First-principles data

gaseous Ga2(NEt2)2(tBu)2Cl2 in the saturated vapor over solid Ga2(NEt2)2(tBu)2Cl2, molecular crystal in the P-1 structure, primitive cell of 1 formula unit / r2SCAN+rVV10//rev-vdW-DF2 (remark: the same calculation in rev-vdW-DF2 missed its lab check on differences between like compounds; melting and decomposition are ignored; a very soft mode may overstate the entropy and pressure) / mole fraction x at the 1 Torr vapor-pressure temperature 1
gaseous GaI3 in the saturated vapor over solid Ga2I6, molecular crystal, SG P21/c, 2 f.u./primitive cell / rev-vdW-DF2 (remark: this method missed its lab check on differences between like compounds; melting and decomposition are ignored; this functional's sublimation energies depend on the pseudopotentials) / mole fraction x at the 1 Torr vapor-pressure temperature 0.98
gaseous CuC5F3H9O5P in the saturated vapor over solid Cu4(C3H9O3P)4(O2CCF3)4 (C3H9O3P has SMILES COP(OC)OC), molecular crystal in P-1 with Z = 2 in the primitive cell, ordered approximant of a disordered structure / r2SCAN+rVV10//rev-vdW-DF2 (remark: the same calculation in rev-vdW-DF2 missed its lab check on differences between like compounds; melting and decomposition are ignored; a very soft mode may overstate the entropy and pressure) / mole fraction x at the 1 Torr vapor-pressure temperature 1
gaseous Ga2(mmp)2Cl4 in the saturated vapor over solid Ga2(mmp)2Cl4, molecular crystal, SG P21/c, 2 f.u./primitive cell / r2SCAN-D4//rev-vdW-DF2 (remark: the same calculation in rev-vdW-DF2 missed its lab check on differences between like compounds; melting and decomposition are ignored; this method overstates metal-organics' vapor pressures, on average over tenfold) / mole fraction x at the 1 Torr vapor-pressure temperature 1
gaseous Ga2(dmae)2(Me)4 in the saturated vapor over solid Ga2(dmae)2(Me)4, molecular crystal, space group Pna21, hypothetical packing copied from the In analogue / rev-vdW-DF2 (remark: this method missed its lab check on differences between like compounds; melting and decomposition are ignored; this method overstates metal-organics' vapor pressures, on average over tenfold; this functional's sublimation energies depend on the pseudopotentials) / mole fraction x at the 1 Torr vapor-pressure temperature 0.59
gaseous NbOCl3 in the saturated vapor over solid NbOCl3, 1D chain structure, P-421m, 4 f.u. per primitive cell / r2SCAN+rVV10//rev-vdW-DF2 (remark: the same calculation in rev-vdW-DF2 missed its lab check on differences between like compounds; melting and decomposition are ignored; the crystal's vibrations may need more k-points) / mole fraction x at the 1 Torr vapor-pressure temperature 1
gaseous Os2(C5HF6N2)2(CO)6 in the saturated vapor over solid Os2(C5HF6N2)2(CO)6 (C5HF6N2 has SMILES FC(F)(F)c1cc(C(F)(F)F)[n-]n1), molecular crystal, space group P-421m, 2 formula units per primitive cell / r2SCAN+rVV10//rev-vdW-DF2 (remark: the same calculation in rev-vdW-DF2 missed its lab check on differences between like compounds; melting and decomposition are ignored) / mole fraction x at the 1 Torr vapor-pressure temperature 1
gaseous Zr2(C6H15NSi)2(NMe2)4 in the saturated vapor over solid Zr2(C6H15NSi)2(NMe2)4 (C6H15NSi has SMILES CC(C)(C)[Si](C)(C)[N-2]), molecular crystal, SG P21/c, 2 f.u./primitive cell / PBE0-D4//rev-vdW-DF2 (remark: the same calculation in rev-vdW-DF2 missed its lab check on differences between like compounds; melting and decomposition are ignored; this method overstates metal-organics' vapor pressures, on average over tenfold; a very soft mode may overstate the entropy and pressure) / mole fraction x at the 1 Torr vapor-pressure temperature 1